{"formula": "hexagonal Sc3Co3Ge2As", "sg": "P-62m", "case": "double counting: fixed, kelvin: 600", "xc": "PBEsol+DMFT at 600 K with a fixed double counting, paramagnetic", "paramagnet's gap by DMFT [eV]": 0.0, "mass enhancement by DMFT": 1.90, "electronic heat capacity coefficient γ by DMFT, per formula unit [mJ/(mol K²)]": 34.4, "paramagnet's largest lasting local moment along one axis by DMFT [μB]": 0.60, "largest instantaneous local moment along one axis by DMFT [μB]": 1.53}
{"formula": "rhombohedral NiPd3S", "sg": "R-3c", "case": "double counting: fixed, bands: pbesol, kelvin: 600", "xc": "PBEsol+DMFT at 600 K with a fixed double counting, paramagnetic", "paramagnet's gap by DMFT [eV]": 0.0, "mass enhancement by DMFT": 1.88, "electronic heat capacity coefficient γ by DMFT, per formula unit [mJ/(mol K²)]": 21.9, "paramagnet's largest lasting local moment along one axis by DMFT [μB]": 0.47, "largest instantaneous local moment along one axis by DMFT [μB]": 1.04}
{"formula": "tetragonal Co2NiAl2", "sg": "I4mm", "case": "double counting: fixed, bands: pbesol, kelvin: 600", "xc": "PBEsol+DMFT at 600 K with a fixed double counting, paramagnetic", "paramagnet's gap by DMFT [eV]": 0.0, "mass enhancement by DMFT": 1.79, "electronic heat capacity coefficient γ by DMFT, per formula unit [mJ/(mol K²)]": 24.4, "paramagnet's largest lasting local moment along one axis by DMFT [μB]": 0.53, "largest instantaneous local moment along one axis by DMFT [μB]": 1.45}
{"formula": "Zr2MnB6", "sg": "Pbam", "case": "double counting: fixed, kelvin: 600", "xc": "PBEsol+DMFT at 600 K with a fixed double counting, paramagnetic", "paramagnet's gap by DMFT [eV]": 0.0, "mass enhancement by DMFT": 1.30, "electronic heat capacity coefficient γ by DMFT, per formula unit [mJ/(mol K²)]": 8.3, "paramagnet's largest lasting local moment along one axis by DMFT [μB]": 0.40, "largest instantaneous local moment along one axis by DMFT [μB]": 1.92}